Simulation summary

| Crystal | Space group | Case | Functional | Result |
|---|---|---|---|---|
| CsRbHgTe | P4/nmm | - | DFT (PBEsol) | energy relative to the F-43m order -9.259 meV/atom |
| RuPtAl2 | Fmm2 | - | DFT (r2SCAN) | volume 13.6 Å³/atom |
| monoclinic chromium silver selenide (Cr3AgSe8) | C2/m | AFM, alternating (010) planes | r2SCAN-L | largest spin moment on one atom 2.914 μB |
| rhombohedral Hg2Mg3S4Se | R3m | +4.5% [11-20]/[0001] shear strain | DFT (r2SCAN) | mean distance to the nearest neighbour 2.486 Å; shortest distance from Mg to its first shell of neighbours 2.442 Å; longest distance from Mg to its first shell of neighbours 2.546 Å |